DFT results

Within r²SCAN+rVV10//rev-vdW-DF2, Al(CH3)2Cp adsorbed on Al/Cu-terminated θ-CuAl2(101) (remark: the same calculation in rev-vdW-DF2 missed its lab check on binding energies) is found to have a ΔG_ads (harmonic approximation, 200 °C, 10 Pa) of -0.09 eV, a ΔG_ads (harmonic approximation, 300 °C, 10 Pa) of 0.18 eV and a ΔG_ads (harmonic approximation, 400 °C, 10 Pa) of 0.46 eV.

HBr* on Si-terminated HfSi(210) (cell axes b < c < a) was studied in RPBE//rev-vdW-DF2 (remark: the same calculation in rev-vdW-DF2 missed its lab check on binding energies), where its ΔG_ads (harmonic approximation, 200 °C, 10 Pa) equals 0.88 eV, its ΔG_ads (harmonic approximation, 300 °C, 10 Pa) equals 1.09 eV and its ΔG_ads (harmonic approximation, 400 °C, 10 Pa) equals 1.30 eV.

Al(N(CH3)2)2(iPr-amd) adsorbed on Al-terminated NiAl(100) (iPr-amd: N,N'-diisopropylacetamidinate) was studied in r²SCAN+rVV10//rev-vdW-DF2 (remark: the same calculation in rev-vdW-DF2 missed its lab check on binding energies), where its ΔG_ads (harmonic approximation, 200 °C, 10 Pa) equals -1.37 eV, its ΔG_ads (harmonic approximation, 300 °C, 10 Pa) equals -0.97 eV and its ΔG_ads (harmonic approximation, 400 °C, 10 Pa) equals -0.57 eV.

Al(N(CH3)2)2(EtCp) adsorbed on Al/Ru-terminated RuAl(110) was studied in r²SCAN+rVV10//rev-vdW-DF2 (remark: the same calculation in rev-vdW-DF2 missed its lab check on binding energies; an adsorbate's ring lies on the surface, and has nearly left its metal; the slab's lower magnetic state isn't used), where its ΔG_ads (harmonic approximation, 200 °C, 10 Pa) equals -2.78 eV, its ΔG_ads (harmonic approximation, 300 °C, 10 Pa) equals -2.39 eV and its ΔG_ads (harmonic approximation, 400 °C, 10 Pa) equals -2.01 eV.

Within RPBE//rev-vdW-DF2, AlCl adsorbate on D0₂₃-type ZrAl3(110), Al termination (remark: the same calculation in rev-vdW-DF2 missed its lab check on binding energies; some starts fell apart, so it may be short-lived) is found to have a ΔG_ads (harmonic approximation, 200 °C, 10 Pa) of -0.47 eV, a ΔG_ads (harmonic approximation, 300 °C, 10 Pa) of -0.24 eV and a ΔG_ads (harmonic approximation, 400 °C, 10 Pa) of -0.01 eV.

Within r²SCAN+rVV10//rev-vdW-DF2, SiCl2F2 adsorbed on Si/Ti-terminated Ti5Si3(0001) (remark: the same calculation in rev-vdW-DF2 missed its lab check on binding energies; run without spin, with rev-vdW-DF2's change with spin added; the program warned about an electronic state) is found to have a ΔG_ads (harmonic approximation, 200 °C, 10 Pa) of -0.96 eV, a ΔG_ads (harmonic approximation, 300 °C, 10 Pa) of -0.70 eV and a ΔG_ads (harmonic approximation, 400 °C, 10 Pa) of -0.45 eV.

Within r²SCAN+rVV10//rev-vdW-DF2, H2O2 on Pt(111) (remark: the same calculation in rev-vdW-DF2 missed its lab check on binding energies; some starts fell apart, so it may be short-lived) is found to have a ΔG_ads (harmonic approximation, 200 °C, 10 Pa) of 0.45 eV, a ΔG_ads (harmonic approximation, 300 °C, 10 Pa) of 0.67 eV and a ΔG_ads (harmonic approximation, 400 °C, 10 Pa) of 0.89 eV.

Within optB88-vdW//rev-vdW-DF2, NO on Rh(100) (remark: the same calculation in rev-vdW-DF2 missed its lab check on binding energies) is found to have a ΔG_ads (harmonic approximation, 200 °C, 10 Pa) of -1.48 eV, a ΔG_ads (harmonic approximation, 300 °C, 10 Pa) of -1.23 eV and a ΔG_ads (harmonic approximation, 400 °C, 10 Pa) of -0.99 eV.

Within RPBE//rev-vdW-DF2, AlH(CH3)Cl adsorbate on Al/Cu-terminated η2-CuAl(001) slab (axes b < c < a) (remark: the same calculation in rev-vdW-DF2 missed its lab check on binding energies) is found to have a ΔG_ads (harmonic approximation, 200 °C, 10 Pa) of -0.01 eV, a ΔG_ads (harmonic approximation, 300 °C, 10 Pa) of 0.26 eV and a ΔG_ads (harmonic approximation, 400 °C, 10 Pa) of 0.53 eV.

NO* on TiSi2(131) (C54 phase, Si/Ti termination, cell with a < b < c) was studied in rev-vdW-DF2 (remark: this method missed its lab check on binding energies), where its ΔG_ads (harmonic approximation, 200 °C, 10 Pa) equals -2.47 eV, its ΔG_ads (harmonic approximation, 300 °C, 10 Pa) equals -2.21 eV and its ΔG_ads (harmonic approximation, 400 °C, 10 Pa) equals -1.95 eV.

Within rev-vdW-DF2, Al(CH3CH(CH2)CH3)2(dmap) adsorbed on Al-terminated Ni2Al3(10-11) (dmap: 1-dimethylamino-2-propoxide) (remark: this method missed its lab check on binding energies) is found to have a ΔG_ads (harmonic approximation, 200 °C, 10 Pa) of -0.46 eV, a ΔG_ads (harmonic approximation, 300 °C, 10 Pa) of -0.15 eV and a ΔG_ads (harmonic approximation, 400 °C, 10 Pa) of 0.17 eV.